formula; case; functional; remark; 0 K thermochemical threshold energy [eV]
the gas-phase dissociative electron attachment e⁻ + PBr2 → PBr + Br⁻; -; CCSD(T)//ωB97X-D3(BJ); not checked against measurements; -0.69
the gas-phase dissociative electron attachment e⁻ + CI → C⁻ + I; -; r2SCAN-D4//ωB97X-D3(BJ); not checked against measurements; 1.40
SO2(OH)⁻ + CF3⁺ ion-pair channel of gas-phase CF3SO3H under electron impact; parent molecule: trifluoromethanesulfonic acid; r2SCAN-D4//ωB97X-D3(BJ); not checked against measurements; 8.75
gas-phase DEA pathway of Ru(CO)(PH3) with Ru(CO)⁻ as the ionic fragment and PH3 as the neutral fragment; -; PBE0-D3(BJ)//ωB97X-D3(BJ); "not checked against measurements; a ground state's spin is unsure"; 0.32
gas-phase dissociative attachment (e + Ta(NH2)2 → NH2⁻ + Ta(NH2)); -; r2SCAN-D4//ωB97X-D3(BJ); not checked against measurements; 3.75
gas-phase dissociative ionization e⁻ + HfCl3(OiPr) → HfCl3⁺ + OiPr + 2 e⁻; -; B2GP-PLYP-D3(BJ)//ωB97X-D3(BJ); not checked against measurements; 13.37
gas-phase electron-impact dissociative ionization CF2CFCF2 + e⁻ → F⁺ + CF2CFCF + 2e⁻; parent molecule: pentafluoroallyl radical; B2GP-PLYP-D3(BJ)//ωB97X-D3(BJ); not checked against measurements; 21.66
dissociative electron attachment to gas-phase InF3(C2H4) giving InF2(C2H4)⁻ (a weakly bound complex of fragments) + F; -; B2GP-PLYP-D3(BJ)//ωB97X-D3(BJ); not checked against measurements; 1.61
gas-phase dissociative electron attachment e⁻ + SbH(NHMe)2 → Sb(NHMe)2 + H⁻; -; r2SCAN-D4//ωB97X-D3(BJ); not checked against measurements; 1.96
EI fragmentation SbO(OH) + e⁻ → [OH]⁺ + SbO + 2e⁻ (gas phase); -; r2SCAN-D4//ωB97X-D3(BJ); not checked against measurements; 16.63
gas-phase dissociative electron attachment e⁻ + GaMe2F → GaMeF + CH3⁻; -; B2GP-PLYP-D3(BJ)//ωB97X-D3(BJ); not checked against measurements; 3.21
the gas-phase dissociative ionization e⁻ + V(SiH3)Cl3 → V(SiH3)Cl2⁺ (rearranged) + Cl + 2 e⁻; -; CCSD(T)//ωB97X-D3(BJ); "not checked against measurements; a large triples correction"; 11.03
the gas-phase dissociative ionization e⁻ + ZrCp(NMe2)2 → Zr(NMe2)2⁺ + Cp + 2 e⁻; -; r2SCAN-D4//ωB97X-D3(BJ); not checked against measurements; 9.68
gas-phase dissociative ionization e⁻ + BH(NEtMe) → B(NEtMe)⁺ + H + 2 e⁻; -; ωB97M-V//ωB97X-D3(BJ); not checked against measurements; 10.96
reaction CClBr2I(g) + e⁻ → CBr2I⁻(g) + Cl(g); -; ωB97M-V//ωB97X-D3(BJ); not checked against measurements; 0.60
gas-phase dissociative ionization e⁻ + Ni(CO)(PMe3) → Ni(PMe3) + CO⁺ + 2 e⁻; -; r2SCAN-D4//ωB97X-D3(BJ); "not checked against measurements; a ground state's spin is unsure"; 16.42
gas-phase dissociative ionization e⁻ + Mo(PhEt)(CO)3 → Mo(CO)3 + PhEt⁺ + 2 e⁻; PhEt: ethylbenzene; r2SCAN-D4//ωB97X-D3(BJ); not checked against measurements; 11.07
dissociative electron attachment to gas-phase H2CS yielding H⁻ and HCS; -; r2SCAN-D4//ωB97X-D3(BJ); not checked against measurements; 3.05
reaction RuF2(NH2)(g) + e⁻ → RuF(NH2)⁻(g) + F(g); -; PBE0-D3(BJ)//ωB97X-D3(BJ); "not checked against measurements; a ground state's spin is unsure"; 2.44
the gas-phase dissociative ionization e⁻ + LuI3 → LuI2⁺ + I + 2 e⁻; -; r2SCAN-D4//ωB97X-D3(BJ); not checked against measurements; 10.58
gas-phase electron-impact dissociative ionization RhH2Cl + e⁻ → Cl⁺ + RhH2 + 2e⁻; -; PBE0-D3(BJ)//ωB97X-D3(BJ); "not checked against measurements; a species has a lower, rearranged form"; 16.07
reaction HfClBr2(g) + e⁻ → HfBr2⁻(g) + Cl(g); -; ωB97M-V//ωB97X-D3(BJ); not checked against measurements; 3.70
the gas-phase dissociative electron attachment e⁻ + SiI(OMe) → Si(OMe)⁻ + I; -; ωB97M-V//ωB97X-D3(BJ); not checked against measurements; 2.79
gas-phase dissociative electron attachment e⁻ + SiMe2(OMe) → SiMe(OMe) + CH3⁻; -; B2GP-PLYP-D3(BJ)//ωB97X-D3(BJ); not checked against measurements; 2.22